Relaxed structures from a DFT study of As on O's site at the threading edge (a-type) dislocation in ZnO (P63mc)

They can include metastable forms and reference structures, such as a clean host or a free molecule. Learned potentials proposed many of the starting structures, and made any amorphous part.

The defect in the dipole's cell (AsO339Zn340, net moment 1 μB), relaxed in r2SCAN:
680
Lattice="27.3351 0 0 1.646 28.0585 -0.0001 0 0 10.4225" pbc="T T T"
Zn 22.981 0.183 -0.001
Zn 7.677 17.735 0
Zn 10.805 17.692 -0.001
Zn 2.905 20.435 0.001
Zn 6.075 20.528 0
Zn 9.264 20.541 0.001
Zn 12.43 20.479 0
Zn 4.354 23.243 0
Zn 7.658 23.299 0
Zn 19.528 25.547 0
Zn 2.548 25.855 0.006
Zn 5.953 25.99 0
O 24.244 19.946 1.811
O 3.374 8.835 1.95
O 6.219 9.224 1.938
O 9.156 9.242 1.936
O 19.786 11.3 1.95
O 22.885 11.273 1.946
O 25.965 11.396 1.945
O 1.643 11.642 1.946
O 4.596 11.947 1.943
O 10.774 11.975 1.944
O 7.683 12.099 1.949
O 21.336 14.107 1.931
O 24.395 14.179 1.926
O 18.312 14.29 1.943
O 27.39 14.454 1.934
O 3.048 14.709 1.947
O 22.854 16.93 1.899
O 19.871 17.09 1.923
O 25.831 17.25 1.912
O 16.895 17.362 1.948
O 1.501 17.485 1.946
O 21.455 19.938 1.896
O 18.555 20.196 1.946
O 27.229 20.242 1.936
O 19.604 0.167 1.986
O 22.988 0.157 1.994
O 16.212 0.284 1.984
O 26.438 0.312 1.985
O 2.556 0.507 1.986
O 12.784 0.487 1.984
O 5.985 0.67 1.99
O 9.37 0.662 1.989
O 17.945 2.921 1.979
O 21.309 2.869 1.981
O 24.682 2.91 1.98
O 0.777 3.059 1.98
O 14.552 3.057 1.979
O 4.233 3.271 1.986
O 11.117 3.276 1.986
O 7.679 3.466 2
O 19.657 5.628 1.972
O 22.979 5.618 1.97
O 16.326 5.715 1.971
O 26.323 5.689 1.97
O 2.387 5.857 1.971
O 12.954 5.88 1.972
O 5.848 6.159 1.985
O 9.5 6.178 1.987
O 21.328 8.425 1.959
O 18.155 8.491 1.96
O 24.51 8.46 1.957
O 15.03 8.649 1.959
O 27.656 8.6 1.955
O 11.993 8.863 1.951
O 16.73 11.47 1.953
O 13.721 11.69 1.951
O 15.314 14.526 1.95
O 12.324 14.757 1.952
O 6.118 14.886 1.956
O 9.249 14.898 1.956
O 13.884 17.561 1.957
O 4.558 17.674 1.96
O 7.683 17.739 1.963
O 10.811 17.698 1.961
O 2.944 20.443 1.963
O 15.531 20.36 1.959
O 6.091 20.531 1.966
O 9.267 20.541 1.967
O 12.427 20.48 1.964
O 20.817 22.799 1.964
O 17.53 23.012 1.964
O 28.365 23.078 1.972
O 4.358 23.237 1.975
O 14.237 23.175 1.97
O 7.657 23.293 1.975
O 10.948 23.271 1.974
O 22.911 25.483 1.998
O 19.5 25.57 1.992
O 26.397 25.618 1.988
O 2.533 25.823 1.99
O 16.07 25.776 1.982
O 12.679 25.945 1.982
O 5.949 25.975 1.985
O 9.317 26.013 1.983
As 24.468 22.376 2.158
Zn 22.887 18.751 2.529
Zn 19.922 18.932 2.546
Zn 19.611 2.049 2.602
Zn 23.002 2.05 2.603
Zn 16.216 2.164 2.6
Zn 26.431 2.199 2.6
Zn 2.552 2.392 2.601
Zn 12.786 2.37 2.6
Zn 5.998 2.561 2.603
Zn 9.36 2.554 2.603
Zn 21.315 4.745 2.599
Zn 17.971 4.795 2.598
Zn 24.665 4.79 2.597
Zn 0.722 4.934 2.596
Zn 14.605 4.931 2.597
Zn 4.171 5.143 2.6
Zn 11.176 5.149 2.601
Zn 7.679 5.369 2.604
Zn 19.723 7.494 2.599
Zn 22.929 7.485 2.597
Zn 26.125 7.55 2.596
Zn 16.544 7.571 2.599
Zn 1.929 7.681 2.595
Zn 13.433 7.701 2.597
Zn 4.953 7.872 2.597
Zn 10.421 7.887 2.596
Zn 18.204 10.346 2.596
Zn 21.329 10.282 2.594
Zn 24.464 10.317 2.591
Zn 15.147 10.504 2.594
Zn 27.556 10.454 2.591
Zn 3.234 10.683 2.587
Zn 12.139 10.711 2.588
Zn 6.181 11.051 2.606
Zn 9.196 11.067 2.605
Zn 19.768 13.147 2.585
Zn 22.89 13.122 2.58
Zn 25.983 13.246 2.578
Zn 16.731 13.324 2.588
Zn 1.642 13.495 2.583
Zn 13.734 13.544 2.588
Zn 4.637 13.783 2.599
Zn 10.742 13.813 2.6
Zn 7.688 13.932 2.609
Zn 21.317 15.944 2.566
Zn 24.447 16.02 2.554
Zn 18.292 16.139 2.581
Zn 27.409 16.302 2.578
Zn 15.317 16.381 2.59
Zn 3.087 16.551 2.597
Zn 12.303 16.603 2.599
Zn 6.14 16.729 2.606
Zn 9.235 16.742 2.607
Zn 25.785 19.091 2.573
Zn 16.986 19.215 2.592
Zn 1.474 19.325 2.596
Zn 13.943 19.414 2.597
Zn 4.543 19.525 2.605
Zn 7.682 19.592 2.605
Zn 10.831 19.551 2.602
Zn 19.112 21.988 2.58
Zn 26.834 22.032 2.631
Zn 15.847 22.199 2.585
Zn 2.74 22.293 2.587
Zn 12.573 22.336 2.594
Zn 6.022 22.39 2.598
Zn 9.299 22.401 2.599
Zn 21.171 24.635 2.593
Zn 17.733 24.866 2.592
Zn 24.683 24.859 2.64
Zn 28.191 24.941 2.598
Zn 14.335 25.04 2.595
Zn 4.281 25.102 2.602
Zn 10.984 25.138 2.6
Zn 7.644 25.16 2.602
Zn 19.523 27.449 2.603
Zn 22.925 27.384 2.607
Zn 26.401 27.524 2.595
Zn 2.522 27.704 2.603
Zn 16.095 27.653 2.599
Zn 12.684 27.825 2.6
Zn 5.954 27.855 2.602
Zn 9.323 27.89 2.605
Zn 22.216 21.596 2.678
Zn 7.693 8.371 2.78
O 19.756 13.129 4.545
O 22.895 13.111 4.541
O 25.998 13.238 4.541
O 21.295 15.909 4.517
O 24.463 16.002 4.511
O 18.266 16.11 4.542
O 27.384 16.333 4.548
O 22.854 18.68 4.465
O 19.863 18.876 4.498
O 25.66 19.189 4.545
O 19.618 2.048 4.591
O 23.002 2.064 4.591
O 16.221 2.173 4.589
O 26.431 2.231 4.585
O 2.551 2.416 4.589
O 12.787 2.384 4.59
O 5.992 2.562 4.596
O 9.363 2.552 4.596
O 17.976 4.801 4.579
O 21.315 4.755 4.579
O 24.663 4.806 4.578
O 14.608 4.94 4.58
O 0.721 4.957 4.577
O 4.174 5.162 4.587
O 11.172 5.162 4.588
O 7.675 5.326 4.605
O 19.724 7.495 4.566
O 22.928 7.489 4.564
O 16.548 7.567 4.564
O 26.122 7.555 4.561
O 1.927 7.686 4.556
O 13.439 7.697 4.559
O 4.942 7.874 4.552
O 10.435 7.883 4.55
O 7.696 8.051 4.613
O 18.197 10.336 4.558
O 21.328 10.277 4.557
O 24.469 10.313 4.554
O 27.563 10.449 4.554
O 15.138 10.49 4.559
O 3.239 10.688 4.553
O 12.13 10.707 4.554
O 6.201 11.001 4.552
O 9.175 11.016 4.552
O 16.712 13.305 4.553
O 1.645 13.501 4.553
O 13.717 13.532 4.557
O 4.649 13.766 4.556
O 10.724 13.791 4.558
O 7.685 13.908 4.56
O 15.301 16.368 4.559
O 3.08 16.55 4.561
O 12.289 16.59 4.564
O 6.137 16.718 4.566
O 9.227 16.73 4.567
O 16.979 19.205 4.561
O 1.418 19.346 4.565
O 13.94 19.406 4.568
O 4.524 19.52 4.575
O 10.827 19.544 4.572
O 7.675 19.586 4.574
O 22.381 21.441 4.65
O 19.179 21.974 4.591
O 26.862 22.119 4.621
O 15.865 22.2 4.581
O 2.759 22.297 4.573
O 12.578 22.337 4.58
O 6.028 22.391 4.58
O 9.302 22.403 4.581
O 21.2 24.611 4.609
O 24.751 24.819 4.624
O 17.744 24.869 4.591
O 14.34 25.049 4.586
O 28.211 24.985 4.589
O 4.285 25.116 4.591
O 10.985 25.147 4.586
O 7.645 25.17 4.588
O 19.536 27.446 4.6
O 22.948 27.355 4.604
O 26.404 27.563 4.585
O 2.523 27.739 4.592
O 16.1 27.664 4.591
O 12.687 27.834 4.591
O 5.952 27.87 4.592
O 9.323 27.9 4.593
Zn 22.851 16.89 5.143
Zn 19.613 0.169 5.215
Zn 22.985 0.183 5.21
Zn 16.218 0.291 5.207
Zn 26.449 0.361 5.212
Zn 2.565 0.54 5.21
Zn 12.786 0.503 5.206
Zn 5.988 0.68 5.209
Zn 9.374 0.669 5.207
Zn 17.946 2.931 5.204
Zn 21.305 2.887 5.206
Zn 24.68 2.935 5.202
Zn 0.782 3.091 5.2
Zn 14.552 3.071 5.199
Zn 4.241 3.298 5.199
Zn 11.114 3.295 5.198
Zn 7.681 3.448 5.202
Zn 19.655 5.635 5.197
Zn 22.978 5.628 5.196
Zn 16.321 5.716 5.19
Zn 26.328 5.701 5.188
Zn 2.407 5.871 5.174
Zn 12.936 5.884 5.174
Zn 5.895 6.199 5.154
Zn 9.453 6.218 5.152
Zn 21.328 8.423 5.198
Zn 18.155 8.483 5.198
Zn 24.509 8.459 5.195
Zn 15.034 8.635 5.196
Zn 27.653 8.596 5.193
Zn 3.363 8.837 5.193
Zn 12.007 8.856 5.194
Zn 6.236 9.184 5.21
Zn 9.147 9.2 5.208
Zn 19.781 11.287 5.198
Zn 22.888 11.267 5.195
Zn 25.97 11.393 5.192
Zn 16.723 11.456 5.196
Zn 1.641 11.646 5.191
Zn 13.718 11.678 5.194
Zn 4.607 11.93 5.198
Zn 10.764 11.954 5.198
Zn 7.683 12.083 5.209
Zn 21.33 14.085 5.189
Zn 24.405 14.174 5.182
Zn 18.299 14.268 5.19
Zn 15.304 14.513 5.192
Zn 27.384 14.474 5.182
Zn 3.053 14.703 5.199
Zn 12.313 14.743 5.201
Zn 6.12 14.877 5.208
Zn 9.244 14.889 5.209
Zn 19.857 17.053 5.181
Zn 16.888 17.349 5.192
Zn 25.778 17.309 5.163
Zn 1.484 17.493 5.204
Zn 13.877 17.552 5.204
Zn 4.552 17.667 5.211
Zn 7.678 17.734 5.213
Zn 10.805 17.692 5.211
Zn 21.393 19.798 5.183
Zn 24.018 20.099 5.178
Zn 18.565 20.174 5.2
Zn 27.148 20.258 5.217
Zn 2.915 20.439 5.215
Zn 15.534 20.356 5.208
Zn 6.081 20.529 5.215
Zn 9.265 20.542 5.214
Zn 12.428 20.479 5.212
Zn 20.972 22.727 5.239
Zn 17.58 22.999 5.211
Zn 25.253 23.033 5.225
Zn 28.445 23.131 5.242
Zn 4.372 23.246 5.216
Zn 14.256 23.179 5.209
Zn 7.664 23.301 5.213
Zn 10.957 23.278 5.211
Zn 22.917 25.453 5.226
Zn 19.517 25.555 5.21
Zn 26.473 25.714 5.24
Zn 16.081 25.783 5.207
Zn 2.558 25.866 5.215
Zn 5.957 25.994 5.212
Zn 9.323 26.025 5.21
Zn 12.685 25.955 5.208
O 6.217 9.228 7.149
O 9.155 9.242 7.147
O 21.33 14.092 7.141
O 24.395 14.182 7.138
O 22.844 16.883 7.087
O 19.852 17.061 7.135
O 25.774 17.324 7.131
O 21.383 19.835 7.114
O 24.034 20.166 7.123
O 25.048 22.916 7.104
O 19.622 0.144 7.205
O 22.99 0.159 7.202
O 16.225 0.267 7.198
O 26.441 0.325 7.2
O 2.56 0.513 7.198
O 12.79 0.48 7.196
O 5.987 0.67 7.202
O 9.373 0.66 7.201
O 17.951 2.911 7.192
O 21.307 2.868 7.193
O 24.68 2.913 7.192
O 0.779 3.064 7.191
O 14.557 3.05 7.192
O 4.235 3.274 7.197
O 11.119 3.273 7.197
O 7.681 3.466 7.212
O 19.657 5.625 7.183
O 22.978 5.618 7.182
O 16.328 5.709 7.183
O 26.324 5.691 7.181
O 2.389 5.861 7.182
O 12.956 5.877 7.184
O 5.849 6.162 7.197
O 9.502 6.176 7.198
O 21.328 8.423 7.17
O 18.154 8.487 7.171
O 24.51 8.461 7.168
O 15.029 8.645 7.17
O 27.656 8.604 7.167
O 3.372 8.842 7.162
O 11.993 8.861 7.162
O 19.784 11.292 7.161
O 22.886 11.272 7.157
O 25.964 11.402 7.156
O 16.727 11.465 7.164
O 1.637 11.658 7.159
O 13.719 11.688 7.163
O 4.592 11.954 7.155
O 10.773 11.975 7.155
O 7.68 12.101 7.161
O 18.305 14.276 7.153
O 15.311 14.525 7.162
O 27.374 14.489 7.151
O 3.038 14.725 7.161
O 12.322 14.757 7.164
O 6.112 14.888 7.167
O 9.245 14.899 7.168
O 16.888 17.36 7.16
O 1.471 17.518 7.163
O 13.879 17.564 7.169
O 4.543 17.676 7.172
O 7.674 17.739 7.175
O 10.805 17.699 7.173
O 18.547 20.19 7.158
O 27.13 20.291 7.164
O 2.904 20.442 7.177
O 15.526 20.363 7.17
O 6.073 20.527 7.18
O 9.26 20.54 7.179
O 12.423 20.481 7.176
O 21.002 22.72 7.225
O 17.594 22.988 7.192
O 28.385 23.104 7.204
O 4.355 23.231 7.191
O 14.258 23.169 7.186
O 7.657 23.29 7.188
O 10.954 23.269 7.187
O 22.938 25.434 7.218
O 19.531 25.532 7.204
O 26.447 25.656 7.212
O 2.549 25.836 7.198
O 16.086 25.762 7.194
O 12.685 25.941 7.193
O 5.953 25.975 7.196
O 9.32 26.011 7.195
Zn 22.838 18.681 7.722
Zn 22.471 21.416 7.731
Zn 26.71 22.13 7.727
Zn 19.618 2.03 7.813
Zn 23 2.047 7.812
Zn 16.221 2.152 7.811
Zn 26.432 2.207 7.813
Zn 2.554 2.396 7.813
Zn 12.789 2.365 7.811
Zn 5.999 2.561 7.815
Zn 9.361 2.552 7.814
Zn 21.314 4.743 7.81
Zn 17.974 4.787 7.809
Zn 24.665 4.791 7.809
Zn 0.723 4.938 7.808
Zn 14.607 4.925 7.808
Zn 4.172 5.145 7.812
Zn 11.177 5.146 7.812
Zn 7.68 5.37 7.816
Zn 19.723 7.491 7.81
Zn 22.929 7.485 7.809
Zn 16.543 7.566 7.81
Zn 26.125 7.552 7.807
Zn 1.929 7.685 7.807
Zn 13.432 7.698 7.808
Zn 4.951 7.876 7.808
Zn 10.42 7.886 7.807
Zn 18.201 10.342 7.808
Zn 21.329 10.28 7.805
Zn 24.466 10.318 7.803
Zn 15.143 10.499 7.806
Zn 27.555 10.459 7.802
Zn 3.227 10.692 7.798
Zn 12.136 10.71 7.799
Zn 6.176 11.056 7.817
Zn 9.194 11.068 7.817
Zn 19.762 13.138 7.799
Zn 22.892 13.121 7.792
Zn 16.723 13.317 7.8
Zn 25.984 13.252 7.79
Zn 1.626 13.516 7.793
Zn 13.73 13.543 7.799
Zn 4.626 13.792 7.811
Zn 10.739 13.813 7.812
Zn 7.682 13.934 7.82
Zn 21.302 15.925 7.781
Zn 24.445 16.021 7.774
Zn 18.271 16.12 7.793
Zn 15.308 16.38 7.801
Zn 27.361 16.352 7.783
Zn 3.056 16.571 7.809
Zn 12.298 16.604 7.811
Zn 6.127 16.733 7.818
Zn 9.229 16.744 7.818
Zn 19.862 18.888 7.799
Zn 16.973 19.215 7.803
Zn 25.628 19.199 7.75
Zn 1.388 19.369 7.809
Zn 13.939 19.416 7.809
Zn 4.511 19.529 7.812
Zn 7.671 19.593 7.816
Zn 10.827 19.552 7.814
Zn 19.214 21.955 7.781
Zn 15.883 22.198 7.793
Zn 2.73 22.292 7.815
Zn 12.584 22.336 7.805
Zn 6.021 22.388 7.811
Zn 9.302 22.401 7.811
Zn 21.208 24.595 7.818
Zn 24.731 24.705 7.753
Zn 17.75 24.852 7.806
Zn 14.343 25.037 7.807
Zn 28.208 24.961 7.821
Zn 4.285 25.101 7.813
Zn 10.987 25.137 7.812
Zn 7.646 25.159 7.814
Zn 22.952 27.336 7.817
Zn 19.538 27.421 7.811
Zn 26.398 27.53 7.822
Zn 16.102 27.642 7.81
Zn 2.525 27.713 7.815
Zn 12.687 27.821 7.812
Zn 5.956 27.855 7.814
Zn 9.325 27.888 7.816
Zn 7.691 8.374 7.991
O 21.306 15.913 9.733
O 24.459 16.007 9.729
O 22.854 18.675 9.661
O 25.677 19.18 9.712
O 22.482 21.465 9.721
O 26.761 22.136 9.727
O 19.619 2.044 9.801
O 23.002 2.063 9.802
O 16.221 2.171 9.799
O 26.43 2.224 9.799
O 2.55 2.413 9.802
O 12.788 2.382 9.8
O 5.992 2.561 9.807
O 9.363 2.551 9.807
O 17.976 4.799 9.79
O 21.315 4.755 9.79
O 24.663 4.805 9.789
O 14.609 4.939 9.79
O 0.72 4.954 9.789
O 4.174 5.16 9.798
O 11.172 5.161 9.799
O 7.675 5.326 9.816
O 19.724 7.495 9.777
O 22.928 7.489 9.776
O 16.548 7.567 9.775
O 26.123 7.555 9.772
O 1.927 7.686 9.768
O 13.439 7.697 9.77
O 4.942 7.874 9.762
O 10.435 7.883 9.762
O 7.696 8.051 9.823
O 18.198 10.337 9.771
O 21.328 10.277 9.768
O 24.47 10.313 9.766
O 27.563 10.45 9.765
O 15.139 10.491 9.771
O 3.238 10.688 9.763
O 12.13 10.708 9.765
O 6.2 11.001 9.763
O 9.175 11.016 9.763
O 19.757 13.132 9.759
O 22.896 13.111 9.752
O 25.998 13.239 9.752
O 16.715 13.308 9.766
O 1.645 13.501 9.761
O 13.718 13.533 9.768
O 4.647 13.768 9.768
O 10.724 13.791 9.769
O 7.685 13.909 9.771
O 18.275 16.117 9.755
O 27.381 16.334 9.75
O 15.305 16.369 9.77
O 3.073 16.556 9.772
O 12.291 16.591 9.775
O 6.135 16.72 9.778
O 9.227 16.731 9.778
O 19.894 18.897 9.754
O 16.99 19.207 9.772
O 1.4 19.361 9.776
O 13.945 19.407 9.781
O 4.518 19.522 9.782
O 10.828 19.544 9.783
O 7.673 19.587 9.784
O 19.206 21.97 9.787
O 15.875 22.199 9.787
O 2.727 22.298 9.802
O 12.58 22.336 9.79
O 6.018 22.392 9.793
O 9.299 22.403 9.792
O 21.215 24.609 9.828
O 24.747 24.749 9.764
O 17.751 24.869 9.802
O 14.343 25.048 9.797
O 28.2 24.976 9.818
O 4.279 25.114 9.802
O 10.985 25.146 9.798
O 7.643 25.169 9.799
O 22.955 27.345 9.816
O 19.539 27.44 9.806
O 26.396 27.545 9.815
O 2.521 27.73 9.805
O 16.102 27.662 9.8
O 12.688 27.833 9.801
O 5.95 27.868 9.804
O 9.322 27.899 9.804
Zn 24.044 20.112 10.32
Zn 19.617 0.16 10.415
Zn 16.222 0.287 10.415
Zn 26.444 0.349 10.418
Zn 2.562 0.536 10.42
Zn 12.788 0.501 10.416
Zn 5.987 0.678 10.419
Zn 9.374 0.668 10.418
Zn 17.947 2.928 10.413
Zn 21.305 2.886 10.416
Zn 24.68 2.934 10.413
Zn 0.781 3.088 10.411
Zn 14.553 3.069 10.409
Zn 4.24 3.296 10.41
Zn 11.115 3.295 10.409
Zn 7.681 3.447 10.413
Zn 19.654 5.634 10.408
Zn 22.978 5.628 10.407
Zn 16.321 5.715 10.4
Zn 26.328 5.701 10.399
Zn 2.406 5.87 10.386
Zn 12.937 5.883 10.385
Zn 5.895 6.198 10.365
Zn 9.453 6.218 10.363
Zn 21.328 8.423 10.409
Zn 18.155 8.483 10.409
Zn 24.509 8.459 10.406
Zn 15.035 8.636 10.407
Zn 27.653 8.596 10.404
Zn 3.363 8.837 10.403
Zn 12.007 8.856 10.405
Zn 6.235 9.184 10.421
Zn 9.147 9.2 10.419
Zn 19.782 11.289 10.41
Zn 22.888 11.268 10.406
Zn 25.97 11.395 10.403
Zn 16.724 11.457 10.408
Zn 1.641 11.648 10.399
Zn 13.718 11.679 10.406
Zn 4.605 11.931 10.408
Zn 10.764 11.955 10.409
Zn 7.683 12.084 10.42
Zn 21.334 14.087 10.401
Zn 24.406 14.177 10.393
Zn 18.301 14.273 10.403
Zn 15.304 14.514 10.404
Zn 27.384 14.479 10.387
Zn 3.049 14.708 10.407
Zn 12.313 14.743 10.412
Zn 6.118 14.878 10.418
Zn 9.244 14.889 10.419
Zn 22.854 16.902 10.379
Zn 19.868 17.058 10.393
Zn 25.78 17.323 10.365
Zn 16.892 17.351 10.404
Zn 1.473 17.504 10.405
Zn 13.879 17.552 10.415
Zn 4.548 17.669 10.42
Zn 21.444 19.854 10.363
Zn 18.571 20.187 10.409
Zn 27.119 20.293 10.402
Zn 15.54 20.357 10.419
Zn 21.03 22.701 10.397
Zn 17.6 22.993 10.405
Zn 25.116 22.952 10.383
Zn 28.367 23.1 10.409
Zn 14.263 23.176 10.415
Zn 10.958 23.276 10.42
Zn 22.949 25.435 10.413
Zn 26.429 25.67 10.409
Zn 16.086 25.78 10.418
Zn 9.322 26.023 10.421
Zn 12.687 25.954 10.419
